At the rev-vdW-DF2 level, the (111) surface plane of orthorhombic hafnium monosilicide (HfSi) (Pnma) (outer planes as cut: Hf/Si/Hf/Hf at depths of 0.0/0.1/0.4/0.7 Å, axes: 6.9 × 3.8 × 5.2 Å) (remark: not checked against measurements) shows a surface energy per unit area (at mid-range chemical potentials) of 2.36 J/m2, a surface energy per unit area (Si-poor limit) of 2.23 J/m2 and a surface energy per unit area (Si-rich limit) of 2.49 J/m2. At the ωB97M-V//ωB97X-D3(BJ) level, gaseous PdOBr (name: bromooxopalladium) shows a spin multiplicity of the ground state of 4. At the r2SCAN+SOC + Boltzmann transport with a constant mean free path level, rhombohedral La2Ir7 (R-3m) (cell and coordinates from the r²SCAN meta-GGA) (remark: not checked against measurements) shows an orbital MR (B ⊥ I, Bλ = 100 T nm, three-axis average) of 3.3 %, an orbital MR (B ⊥ I, Bλ = 1000 T nm, three-axis average) of 92 %, a three-axis-averaged longitudinal orbital magnetoresistance at Bλ = 100 T·nm of 1.5 % and a three-axis-averaged longitudinal orbital magnetoresistance at Bλ = 1000 T·nm of 27 %. At the r2SCAN+rVV10 level, W-substituted Mo(110) with 25% W in the first atomic layer (remark: the added element's arrangement is assumed) shows a d-band centre of top-layer Mo with respect to EF of -0.21 eV and a d-band centre of top-layer W with respect to EF of -0.05 eV. According to PBE0-D3(BJ)//ωB97X-D3(BJ), the gas-phase dissociative ionization e⁻ + Nb(NtBu)F → Nb(NtBu)⁺ + F + 2 e⁻ (remark: not checked against measurements) has an Eth (thermochemical, 0 K) of 12.28 eV. At the r2SCAN level, the H interstitial at the SiO2/Si0.75Ge0.25(110) interface (Si0.75Ge0.25 strained to Si) (5.2 Å into the amorphous SiO2 from interface 2, bonded to 1 O at charge +1, bonded to 1 Si at charge -1, Fermi level at the VBM of Si0.75Ge0.25, against H2 molecules) (remark: one site in one model; its depth differs with its charge; not checked against measurements) shows a defect formation energy in charge state +1 of 0.98 eV and a defect formation energy in charge state -1 of 2.39 eV. At the PBEsol level, w-GaN:Lu with Lu at 16.7% of cation sites (film orientation (0001), -2% biaxial strain, single quasi-random Ga40Lu8N48 supercell, mono-domain) (remark: not checked against measurements) shows an elastic constant C11 of 308 GPa, an elastic constant C12 of 149 GPa, an elastic constant C13 of 118 GPa, an elastic constant C33 of 320 GPa and an elastic constant C44 of 68 GPa. At the HISS level, a S atom occupying an O lattice site in monoclinic zirconium oxide (3-fold Zr-coordinated O site, mean distance 2.09 Å, total magnetic moment 0 μB for q = +6 and 1 μB for q = +5, metastable configuration for q = +6) (remark: it has rearranged away from the named sites; one charge is never the lowest (negative U); an unsure charge correction; other motions may carry the capture; the carrier moves to other atoms on the way, and a lower barrier may exist; one vibration describes it poorly; such barriers missed their lab check, and real ones can be far lower) shows an Eb (Marcus), electron capture, q = +6 of 0.01 eV. At the optB88-vdW//r2SCAN+rVV10 level, the reaction [C2H3O2]* + Ru(acac)2(CO)2 → [C2H3O2]Ru(acac)2(CO)* + CO (Ru(acac)2(CO)2 = bis(acetylacetonato)dicarbonylruthenium) at a full inhibitor layer of acetic acid (bound by AcOH + OH* → C2H3O2* + H2O; 3.4 per nm²) on a-SiO2 slab with 4.1 surface OH per nm² (1.45 nm² supercell) (remark: not checked against measurements; an unconfirmed saddle; one patch of a glass that a learned potential made; the slab has a lower form) shows an apparent activation energy relative to the separated reactants of 1.01 eV. According to rev-vdW-DF2//r2SCAN+rVV10, HfCl4 adsorbed on a full inhibitor layer of aniline (bound by aniline + OH* → C6H6N* + H2O; 3.6 per nm²), less one molecule per cell, on wurtzite CoO(0001) with 5.7 bridging OH per nm² (a model of native cobalt oxide) (1.40 nm² supercell) (remark: not checked against measurements; includes a rearrangement of the surface; this method nearly closes the oxide's gap) has an energy of molecular adsorption, with negative values meaning bound of -2.37 eV. At the non-spin-polarized r2SCAN+rVV10//rev-vdW-DF2 level, the reaction IrCl3* + B* → IrCl2* + BCl* on Ir(111) (remark: the same calculation in rev-vdW-DF2 missed its lab check; these minima needn't be the lowest) shows a forward activation energy from the local minimum immediately preceding the transition state of 0.605 eV and an ETS − E(local minimum just after the TS) of 1.342 eV. At the transition-state theory on r2SCAN+rVV10 level, the reaction Mo(PhEt)2 → Mo(PhEt)* + PhEt* (Mo(PhEt)2 = bis(ethylbenzene)molybdenum) on bare (100) face of TiN (1.16 nm² periodic slab, gas held at 10 Pa) (remark: this method missed its lab check on sticking probabilities; from a constrained structure, not a true saddle; with estimated vibrations) shows a log10 of the forward prefactor in s⁻¹ at 250 °C, with the adsorbed state as the initial state of 12.4 and a log k (base 10, k in s⁻¹) for the surface reaction from the adsorbed state at 250 °C of 1.3. According to r2SCAN+rVV10 on rescaled rev-vdW-DF2 geometries, a single Ru-for-Co substitution 0.1 Å under the mixed Co–Si termination of CoSi(100) (remark: the same calculation in rev-vdW-DF2 missed its lab check on pure metals; the slab may have a lower magnetic state) has an energy change on moving the impurity to this site from an equivalent site 4.3 Å below the surface of -0.45 eV. At the ωB97M-V//ωB97X-D3(BJ) level, the FeOF⁺ + F dissociation pathway of isolated FeOF2⁺ (remark: not checked against measurements; a ground state's spin is unsure; spin-contaminated) shows a dissociation energy D_0 of 2.53 eV. At the rev-vdW-DF2 level, CHCC adsorbed on Si-terminated IrSi(011) (axes b < a < c) shows a minimum adsorbate–surface C–Si distance of 1.86 Å, a minimum adsorbate–surface C–Ir distance of 2.19 Å, a length of the longest C-C bond within the adsorbed species of 1.42 Å and a C-H bond length of the adsorbed species of 1.10 Å. At the transition-state theory on optB88-vdW//r2SCAN+rVV10 level, the reaction O-H* + HfCp(OMe)3 → O-Hf(C5H5)(OMe)2* + MeOH (HfCp(OMe)3 = (cyclopentadienyl)trimethoxohafnium) on native oxide of tungsten, modeled as amorphous WO3 with 4.1 OH per nm² (1.46 nm² periodic slab, gas held at 10 Pa) (remark: r2SCAN+rVV10 missed its lab check on sticking probabilities; an upper limit; no saddle was found; one patch of a glass that a learned potential made) shows a log10 of the reactive sticking coefficient at 250 °C of 0.0. According to PBE0-D3(BJ)/SMD//B3LYP-D4 with no outer waters, the aqueous equilibrium [Al(H2O)6]³⁺ + C3H2O4²⁻ ⇌ [Al(C3H2O4)(H2O)4]⁺ + 2 H2O (ligand, in any protonation state: malonate) (remark: the same calculation in ωB97M-V/SMD missed its lab check; the method's mean absolute error on like measurements is 8.8 log units) has a log10 of the complex formation constant at 25 °C of 25.8. According to r2SCAN, the 12 Ga atoms in amorphous phase of In-Ga-Zn-O with 1:1:4 cation stoichiometry (defect-free, melt-quenched sample 2) (remark: not checked against measurements; a learned potential made the glass) has a Ga 1s XPS binding energy shift from the all-Ga average (initial-state approximation, mean of the 11 sites coordinated to 4 O) of -0.01 eV. According to r2SCAN, cubic cobalt disilicide (CoSi2) (Fm-3m) (fluorite, sheared on the (111) plane in the [-1-12] direction, all other stresses relaxed to zero) (remark: this method missed its lab check; in r2SCAN an instability sets in before the peak) has a normalized ideal shear strength τ_max/G of 0.353. According to PBE0-D3(BJ)//ωB97X-D3(BJ), the gas-phase dissociative ionization e⁻ + SnF4(thf) → SnF3(thf)⁺ + F + 2 e⁻ (thf: tetrahydrofuran) (remark: not checked against measurements) has an Eth (thermochemical, 0 K) of 12.03 eV. According to rev-vdW-DF2, an ordered monolayer of the thiol C6H6S (R-SH → RS* + ½ H2, R = phenyl) on clean Ta(110) single-crystal surface (areal density 3.72 nm⁻², 2-molecule supercell) (remark: this kind of calculation missed its lab check; such changes were mostly too negative; a packing with broken molecules is lower, so the layer may not last) has a work function change upon coating of -1.87 eV. According to r2SCAN+rVV10//rev-vdW-DF2, the reaction CH2NH2* → CH2* + NH2* on Si-terminated hexagonal MoSi2(10-11) (remark: the same calculation in rev-vdW-DF2 missed its lab check; the surface itself rearranges) has a forward barrier Ea,fwd, referenced to the adsorbed reactant of 1.30 eV. According to RPBE//r2SCAN+rVV10, the removal of one surface atom as WO3(g) on W(110) slab, initially bare, with O surface coverage of 4.7 atoms per square nanometre (0.85 nm² surface cell) (remark: not checked against measurements; an upper bound) has a removal energy of the most easily removed site found, with surface species providing any ligands of 8.87 eV. At the ωB97X-D3(BJ) level, the ligand redistribution GeH4(g) + AlCl3(g) → GeH3Cl(g) + AlHCl2(g) shows a length of the newly formed Ge–Cl bond in the first product of 2.15 Å, a Mayer bond order (MBO) of the newly formed Ge–Cl bond in the first product of 1.01, a q_Ge (Hirshfeld, product 1) of 0.33 e, a length of the newly formed Al–H bond in the second product of 1.56 Å, a MBO(Al–H) for the new bond in the second product of 0.96 and a net charge on Al in the second product from Hirshfeld population analysis of 0.54 e.